formula	space group	theory	κL along a at room temperature (BTE, r2SCAN) [W m⁻¹ K⁻¹]	component of the lattice thermal conductivity tensor along b at room temperature (DFT-r2SCAN, BTE) [W m⁻¹ K⁻¹]	lattice thermal conductivity κL in the c direction at room temperature from the phonon BTE with the r2SCAN functional [W m⁻¹ K⁻¹]	phonon MFP at 50% of cumulative κL at room temperature from the Boltzmann transport equation with r2SCAN [nm]	average LTC at room temperature excluding isotope scattering, from r2SCAN Boltzmann transport calculations [W m⁻¹ K⁻¹]	four-phonon (4ph) share of scattering among the phonons responsible for heat transport at room temperature from the Peierls–Boltzmann equation in r2SCAN [%]
Zn2GeSiP4	I-4	r²SCAN	31.36	31.36	29.34	641.2	31.93	6.0
Na2Sn4O9	P-3c1	r2SCAN+rVV10	9.73	9.73	9.44	78.7	9.82	3.4
Zn3Hf2O7	Cmc21, #36	r²SCAN	3.41	3.39	3.24	43.0	3.36	7.1
AgCdGaS3	Cm, #8	r²SCAN	1.24	1.96	1.33	26.1	1.54	30.0
Cu2MgSiSeS3	Cm	r²SCAN	5.54	5.65	5.26	140.2	5.39	12.2
AgCd2AlSe4	I-42m	r²SCAN	1.94	1.94	1.93	100.4	1.95	31.2
CdInPS	R3m	r²SCAN	19.17	19.17	17.53	233.1	19.24	22.9
CsPrCdTe3	Cmcm, #63	r²SCAN	1.04	0.27	0.64	9.4	0.65	17.2